orthorhombic PrNiGe₃ (praseodymium nickel germanide) (Cmmm) by r2SCAN => average volume per atom 18.9 Å3/atom
Ta2NiAl3 (R-3m) by r2SCAN => majority-minus-minority spin polarisation of the current 0.00 %, lowest intraband plasma frequency over all polarization directions 3.39 eV, largest principal value of the plasma frequency tensor 3.79 eV, electron mean free path–resistivity product λρ_0 16.1 10⁻¹⁶ Ω m², ρ × λ (best axis) 15.0 10⁻¹⁶ Ω m², ρλ along the worst axis 16.6 10⁻¹⁶ Ω m²
monoclinic BaSc₈As₄Se₆ (P2/m) by PBEsol => formation energy -1.65 eV atom⁻¹
(0 0 1)-oriented tetragonal Y₂Ge₂SCl surface (P4/nmm) by r2SCAN => specific surface energy 0.18 J/m2
(0 0 1)-oriented triclinic Na₃CuNb₂Sb₂O₁₂ surface (P1̄) by r2SCAN => O adsorption energy with the functional used in this calculation 3.25 eV
monoclinic ordered AgAlSn₁.₅Ge₀.₅S₄ (P2₁) by r2SCAN+rVV10 => G 18 GPa, Young's modulus E 48 GPa
GeSi7C8 (P63mc), (11-20) surface by r2SCAN => specific surface energy 2.96 J/m2
(3 3 1)-oriented cubic intermetallic ScHfRu₂ surface (Fm3̄m) by r2SCAN => E_vac − EF 3.82 eV
cubic CoOs₃Si₄ (cobalt osmium silicide) (Im3̄m), (1 0 0) surface plane by r2SCAN => E_vac − EF 4.59 eV
orthorhombic Ta₃GaN (tantalum gallium nitride) (Cmcm) by r2SCAN => magnetization M 0.00 μB per atom
BaVO3 (P1) by r2SCAN+U => ρ 6.02 g/cm3, energy relative to competing phases 63 meV/atom
cubic intermetallic LiTb₆Mg₂₂ (Fm3̄m) by r2SCAN (remark: 4f moments left out) => magnetization M 0.00 μB per atom
monoclinic CaAl₂O₄ (calcium aluminum oxide) (P2₁/m), (1 2 2̄) surface plane by r2SCAN => specific surface energy 1.16 J/m2
trigonal PbSnNb₂S₄ (lead tin niobium sulfide) (P3̄m1) by r2SCAN+rVV10 => compression modulus 80 GPa
(1 1 0)-oriented orthorhombic ordered KTa₀.₅Nb₀.₅O₃ surface (Amm2) by r2SCAN => specific surface energy 1.21 J/m2
(0 0 1)-oriented orthorhombic perovskite LaVO₃ surface by r2SCAN => ionisation energy 3.58 eV
rhombohedral ordered Mg₀.₅Zn₀.₅Al₂O₄ (R3̄m), gap: G0W0, wavelength: 193, thickness: 500 by r2SCAN with independent particles and G0W0's gap, at long wavelengths => static refractive index in the independent-particle approximation 1.65, zero-frequency birefringence at the independent-particle level 0.000
trigonal TlSbTeO₆ (P3̄1c) by r2SCAN => average volume per atom 16.7 Å3/atom
orthorhombic Hf₂RuGe₂ (hafnium ruthenium germanide) (Cmmm) by r2SCAN => average volume per atom 17.1 Å3/atom
Nb2Si (I4/mcm) by r2SCAN => compression modulus 200 GPa
trigonal Sr₉Lu₃ScGa₂O₁₈ (P3̄c1), gap: HSE06, wavelength: 589, thickness: 500 by r2SCAN with independent particles and HSE06's gap, where absorption reaches 1 per μm => photon energy at α = 1 × 10⁴ cm⁻¹ 5.20 eV
KRe8Te8Se8Cl31 (P1) by DD-r2SCANH with spin-orbit coupling => theoretical VBM–CBM gap 2.40 eV
trigonal Co₉ReO₄(OH)₁₇ (P3m1) by r2SCAN+U+rVV10 => average volume per atom 11.6 Å3/atom
monoclinic KCu₂PaSe₄ (potassium copper protactinium selenide) (C2/m), (0 0 1) surface plane by r2SCAN (remark: may be polar) => specific surface energy 0.40 J/m2